First-principles data

formula & case & theory & remark & electronic energy of the S = 3/2 state relative to the S = 1/2 state [eV] \\
\hline
gaseous Cr(CO)4(SMe2)⁺ & doublet, cation of: tetracarbonyl(dimethyl sulfide)chromium & PBE0-D3(BJ)//ωB97X-D3(BJ) & a ground state's spin is unsure & 0.01 \\
gaseous Ni(OH)(dmamp)⁺ & doublet, cation of: (1-dimethylamino-2-methyl-2-propoxo)(hydroxo)nickel & ωB97M-V//ωB97X-D3(BJ) & - & 0.47 \\
gaseous Ni(OH)(hfac)⁺ & doublet, cation of: (hexafluoroacetylacetonato)(hydroxo)nickel & PBE0-D3(BJ)//ωB97X-D3(BJ) & a ground state's spin is unsure & 0.05 \\